DFT results

Q: What does DFT (r2SCAN) give for Cu2 Pb1 S4 Si1 [I-42m]?
A: The magnetic moment per atom is 0.00 Bohr magnetons per atom.

Task: estimate the r2SCAN+rVV10 result for RbBrCl4 [I4/mcm].
Answer: magnetic moment per atom 0.00 Bohr magnetons per atom

Task: estimate the DFT (r2SCAN) result for LuTiSi [P4/nmm].
Answer: magnetic moment per atom 0.18 Bohr magnetons per atom

Task: estimate the DFT (r2SCAN) result for Ga1 Mn3 O8 V2 [P1].
Answer: magnetic moment per atom 0.29 Bohr magnetons per atom

Q: What does r2SCAN+U+rVV10 give for Rb2NiMnBr6 [P4/mbm]?
A: The magnetic moment per atom is 0.00 Bohr magnetons per atom.

Task: estimate the r2SCAN+U result for CsMnVO4 [R-3m].
Answer: magnetic moment per atom 0.00 Bohr magnetons per atom

Task: estimate the DFT (r2SCAN) result for Be1 Pd6 Sc1 [P4/mmm].
Answer: magnetic moment per atom 0.00 Bohr magnetons per atom

Task: estimate the DFT (PBE) result for zinc-blende manganese selenide [F-43m].
Answer: magnetic moment per atom 0.00 Bohr magnetons per atom

Q: What does rev-vdW-DF2 give for HfTe3 (hafnium tritelluride) [P2_1/m]?
A: The magnetic moment per atom is 0.00 Bohr magnetons per atom.

Task: estimate the DFT (r2SCAN) result for N3 Sm1 Zn3 [R3m] (remark: 4f moments left out).
Answer: magnetic moment per atom 0.00 Bohr magnetons per atom

Task: estimate the DFT (r2SCAN) result for Cu2 Fe1 Li1 O4 [C2/c].
Answer: magnetic moment per atom 0.00 Bohr magnetons per atom

Task: estimate the DFT (r2SCAN) result for La3 N5 Re1 [I4/mcm].
Answer: magnetic moment per atom 0.00 Bohr magnetons per atom

Task: estimate the r2SCAN+rVV10 result for Hg1 K2 Se4 Sn1 [I-42m].
Answer: magnetic moment per atom 0.00 Bohr magnetons per atom

Q: What does DFT (PBE) give for Ba1 Bi1 Br1 O2 [Cmcm]?
A: The magnetic moment per atom is 0.00 Bohr magnetons per atom.

Q: What does r2SCAN+rVV10 give for Ta9 Te4 [R-3m]?
A: The magnetic moment per atom is 0.00 Bohr magnetons per atom.

Q: What does DFT (r2SCAN) give for TlOF (thallium oxyfluoride) [R-3m]?
A: The magnetic moment per atom is 0.00 Bohr magnetons per atom.

Task: estimate the DFT (PBE) result for Br2 Cl2 Cr1 Cs2 [Cmce].
Answer: magnetic moment per atom 0.57 Bohr magnetons per atom

Task: estimate the r2SCAN+rVV10 result for Al3 Cs1 F10 [Immm].
Answer: magnetic moment per atom 0.00 Bohr magnetons per atom

Q: What does DFT (r2SCAN) give for TiNbF8 [Cmmm]?
A: The magnetic moment per atom is 0.00 Bohr magnetons per atom.

Task: estimate the HSE06+D3 result for Bi1 Cs1 [P2_12_12_1].
Answer: magnetic moment per atom 0.00 Bohr magnetons per atom

Q: What does DFT (r2SCAN) give for Li4SiO3(O2) [P21/m]?
A: The magnetic moment per atom is 0.00 Bohr magnetons per atom.

Q: What does DFT (r2SCAN) give for Ho2S3 (holmium(III) sulfide) [P6_322] (remark: 4f moments left out)?
A: The magnetic moment per atom is 0.00 Bohr magnetons per atom.

Q: What does DFT (r2SCAN) give for In1 Mn2 Pd4 Sb1 [P4/mmm]?
A: The magnetic moment per atom is 1.10 Bohr magnetons per atom.

Task: estimate the r2SCAN+U result for Cr1 Li3 Mn1 O5 [C2/m].
Answer: magnetic moment per atom 0.00 Bohr magnetons per atom

Q: What does DFT (r2SCAN) give for La2 Pt1 Si2 [C2/m]?
A: The magnetic moment per atom is 0.00 Bohr magnetons per atom.

Task: estimate the r2SCAN+rVV10 result for Tl4CuO2I2 [Fmmm].
Answer: magnetic moment per atom 0.00 Bohr magnetons per atom

Task: estimate the HSEsol result for RbAuF4 (rubidium tetrafluoroaurate) [I4/mcm].
Answer: magnetic moment per atom 0.00 Bohr magnetons per atom

Task: estimate the HSEsol result for Cl7 Ge1 Lu1 [R-3].
Answer: magnetic moment per atom 0.00 Bohr magnetons per atom

Task: estimate the hybrid DFT (HSE06) result for Ag1 As2 Au1 Ba2 [P-3m1].
Answer: magnetic moment per atom 0.00 Bohr magnetons per atom

Task: estimate the r2SCAN+rVV10 result for Br6 Sn1 Sr5 [C2/m].
Answer: magnetic moment per atom 0.00 Bohr magnetons per atom

Task: estimate the DFT (r2SCAN) result for Co2 O10 Sr7 [Imm2] (remark: the magnetic order is undecided).
Answer: magnetic moment per atom 0.16 Bohr magnetons per atom

Task: estimate the DFT (r2SCAN) result for Co2HfGe [Fm-3m].
Answer: magnetic moment per atom 0.50 Bohr magnetons per atom